## hydroxylated α-Al2O3(0001), with 15.3 bridging OH per nm², Al atom (in CH3AlClO3; bonded to C and Cl, and to 3 O of the surface) of the adsorbed product of the step O-AlMeCl* + O3 → O-AlCl(CH2-OOOH)* (earlier: AlMe2Cl monomer binds at O-H and loses Me as CH4), coverage 0.73 per nm²
HSE06 ΔSCF on r2SCAN+rVV10 geometries results
remark: its lab check passed, but had no case like this; its calibration, in a metal, may not carry over; the product may have lower forms
Al 2p3/2 core ionization energy (relative to the vacuum level of the surface with no adsorbate, calibrated using one experimental peak): 77.97 eV